Computed values

We ran r2SCAN on a Si dangling bond (backed by three O) with As in place of the Si near the interface of SiO2 on Si0.5Ge0.5(001) strained to Si (3.2 Å into the amorphous SiO2 from interface 2) (remark: one site in one model; not checked against measurements) and found that its passivation reaction energy (negative if exothermic) exchanging atoms with grey As and Si (Fermi level at mid-gap of Si0.5Ge0.5) is 1.96 eV. We ran r2SCAN on a Si dangling bond (backed by three N) with As in place of the Si near the interface of Si3N4 on the polar faces of Al0.25Ga0.75N (1.0 Å into the amorphous Si3N4 from interface 2, the N face, (000-1), of Al0.25Ga0.75N against Si3N4) (remark: one site in one model; not checked against measurements) and found that its passivation reaction energy (negative if exothermic) exchanging atoms with grey As and Si (Fermi level at mid-gap of Al0.25Ga0.75N) is 2.29 eV.